Computed values

Q: What does DFT (r2SCAN) give for AlCaNi₂ (Pmma)?
A: The rms electron velocity at the Fermi level is 4.33 10⁵ m/s, the Drude plasma frequency for E ∥ a is 4.83 eV, the Drude plasma frequency for E ∥ b is 4.01 eV and the ωp (E ∥ c) is 4.21 eV.

Task: estimate the DFT (r2SCAN) result for C15 Al₂Dy.
Answer: rms electron velocity at the Fermi level 3.76 10⁵ m/s, Drude plasma frequency for E ∥ a 3.64 eV, Drude plasma frequency for E ∥ b 3.64 eV and ωp (E ∥ c) 3.64 eV